Computed values

spinel Y2CdSe4 / DD-r2SCANH with spin-orbit coupling / excess of the least direct gap over the band gap by DD-r2SCANH 0.00 eV
thallium lanthanum cadmium selenide TlLaCd3Se5 [R3m] / DD-r2SCANH with spin-orbit coupling / excess of the least direct gap over the band gap by DD-r2SCANH 0.06 eV
orthorhombic BeSiN2 [Pna21] / DD-r2SCANH / excess of the least direct gap over the band gap by DD-r2SCANH 0.17 eV
WTeO6 [P312] / DD-r2SCANH with spin-orbit coupling / excess of the least direct gap over the band gap by DD-r2SCANH 0.33 eV
GeCN2 [P2/c] / DD-r2SCANH with spin-orbit coupling / excess of the least direct gap over the band gap by DD-r2SCANH 0.37 eV
cesium calcium chloride Cs2CaCl4 [I4/mmm] / DD-r2SCANH with spin-orbit coupling / excess of the least direct gap over the band gap by DD-r2SCANH 0.04 eV
BeCO3·H2O [P1] / DD-r2SCANH / excess of the least direct gap over the band gap by DD-r2SCANH 0.34 eV
LiSbP2O7 [P21] / DD-r2SCANH with spin-orbit coupling / excess of the least direct gap over the band gap by DD-r2SCANH 0.21 eV
KCu2GaS3 [Ama2] / DD-r2SCANH with spin-orbit coupling / excess of the least direct gap over the band gap by DD-r2SCANH 0.00 eV
Sn5SiO4(PO4)2 [Iba2] / DD-r2SCANH with spin-orbit coupling / excess of the least direct gap over the band gap by DD-r2SCANH 0.03 eV
potassium copper sulfide KCu3S2 [P-3m1] / DD-r2SCANH with spin-orbit coupling / excess of the least direct gap over the band gap by DD-r2SCANH 0.35 eV
NaAlSeS [Pna21] / DD-r2SCANH with spin-orbit coupling / excess of the least direct gap over the band gap by DD-r2SCANH 0.12 eV